- indium gallium selenide (InGaSe2), nanosheet, +2.25% biaxial strain in its plane: MACE-MPA-0 (machine-learned potential) frequency of the lowest Γ-point optical mode (negative values denote imaginary frequencies) 48.79 cm-1
- hexagonal TiGeC2 [P63mc, No. 186], +1.6% biaxial strain in the (0001) plane, other dimensions held: LDA frequency of the lowest Γ-point optical mode (negative values denote imaginary frequencies) 84.28 cm-1
- wurtzite AlSb, -2.4% biaxial strain in the (11-20) plane: PBE frequency of the lowest Γ-point optical mode (negative values denote imaginary frequencies) 40.73 cm-1
- hexagonal magnesium yttrium sulfide (MgY2S4) [P-6m2, No. 187], on the lattice of MgY2Se4: PBE frequency of the lowest Γ-point optical mode (negative values denote imaginary frequencies) 57.57 cm-1, average ε_∞ 4.667, isotropically averaged refractive index n(λ → ∞) 2.160, extraordinary minus ordinary refractive index 0.379
- tetragonal rubidium tantalum niobium oxide (Rb2TaNbO6) [P4/mmm, No. 123], on the lattice of K2TaNbO6: PBEsol frequency of the lowest Γ-point optical mode (negative values denote imaginary frequencies) -166.6 cm-1, average ε_∞ 6.215, isotropically averaged refractive index n(λ → ∞) 2.493
- monoclinic hafnium zirconium vanadium nitride (HfZr2VN4) [C2/m, No. 12]: PET-OMat-S (machine-learned potential) frequency of the lowest Γ-point optical mode (negative values denote imaginary frequencies) -83.17 cm-1
- Mg2ZnO3 [P-3m1], +1.6% uniaxial strain along [0001]: r2SCAN+D4 frequency of the lowest Γ-point optical mode (negative values denote imaginary frequencies) 136.8 cm-1, average ε_∞ 3.460, isotropically averaged refractive index n(λ → ∞) 1.860, extraordinary minus ordinary refractive index -0.006
- trigonal vanadium molybdenum chromium nitride (VMo2CrN4) [P-3m1, No. 164]: MACE-MPA-0 (machine-learned potential) frequency of the lowest Γ-point optical mode (negative values denote imaginary frequencies) 122.6 cm-1